Simulation summary

Compound  Symmetry  Functional  Result
La2Co2O3Se2  I4/mmm, tetragonal  r2SCAN shifted to the HSE06 gap  ordinary refractive index at 589 nm 2.42; c-axis refractive index at 589 nm 2.31
CaV4O6 (calcium vanadium oxide)  P21/m, monoclinic  r2SCAN+U shifted to the HSE06 gap  refractive index n (λ = 589 nm) 1.03
Li3HfV2Se6  C2/m  r2SCAN shifted to the HSE06 gap  589 nm refractive index along an indicatrix axis inclined at 30° to a 2.64; n(589 nm) at 30° from c 2.72; real part of the refractive index at 589 nm with the electric field 28° off the b axis 3.14
CrV2O6  P-1  r2SCAN+U shifted to the HSE06 gap  real part of the refractive index at 589 nm with the electric field 53° off the b axis 2.29; n(589 nm) at 36° from c 2.36; 589 nm refractive index along an indicatrix axis inclined at 34° to a 2.49